Simulation summary

- beta-Si3N4, point defect Pd(i): DD-RSH-CAM minimum Pd–N interatomic distance in charge state +2 2.39 Å, minimum Pd–N interatomic distance in charge state +1 2.40 Å, minimum Pd–N interatomic distance in charge state 0 2.42 Å, minimum Pd–Si interatomic distance in charge state -2 2.40 Å
- wurtzite GaN (space group P63mc), point defect Pd(Ga): hybrid DFT (HSE06) minimum Pd–N interatomic distance in charge state +2 1.96 Å, off-center displacement of Pd (charge state +2) 0.06 Å, minimum Pd–N interatomic distance in charge state +1 1.96 Å, off-center displacement of Pd (charge state +1) 0.02 Å, minimum Pd–N interatomic distance in charge state 0 2.08 Å, off-center displacement of Pd (charge state 0) 0.01 Å